First-principles data

formula; symmetry; case; theory; result
KHgFe2I8; P-1; -; r2SCAN+U+rVV10; "average volume of potassium atoms by Bader partitioning 27.2 Å³; average volume of mercury atoms by Bader partitioning 23.3 Å³; average volume of iron atoms by Bader partitioning 15.2 Å³; average volume of iodine atoms by Bader partitioning 48.1 Å³"
Y2FeCo2; Immm; -; r2SCAN meta-GGA; "shortest Co–Co distance 2.42 angstrom; shortest Fe–Co bond length 2.44 angstrom; shortest Y–Co bond length 2.92 angstrom"
CsMg4Sb2As; P4/mmm; -; r2SCAN+rVV10; electron band mass 0.33 mₑ
K2TeBr2Cl4; I4/m; -; r2SCAN+rVV10; "average volume of potassium atoms by Bader partitioning 22.4 Å³; average volume of tellurium atoms by Bader partitioning 17.6 Å³; average volume of bromine atoms by Bader partitioning 38.3 Å³; average volume of chlorine atoms by Bader partitioning 31.8 Å³"
LaYPdAu; F-43m; 197Au Mössbauer spectrum; r2SCAN meta-GGA; quadrupole splitting (QS) at the Au site 0.00 mm/s
Cs2Zn3NpF12; R-3m; -; r2SCAN meta-GGA; net spin moment 0.2 μB per atom
Sr2AgSn5; I4mm; -; r2SCAN meta-GGA; "R(450 nm) 66 %; R(550 nm) 65 %; R(633 nm) 63 %; R(650 nm) 64 %"
Ti2CoB2; Cmmm; -; r2SCAN meta-GGA; "lightness in the CIE L*a*b* color space 76; color coordinate a* -1; CIELAB b* -4; chroma (C*_ab) 4"